Computed values

When the gas-phase dissociative electron attachment e⁻ + Ta(NtBu)(NMe2) → Ta(NtBu)⁻ + NMe2 is calculated with PBE0-D3(BJ)//ωB97X-D3(BJ) (remark: not checked against measurements), the thermochemical threshold Eth(0 K) is 3.14 eV.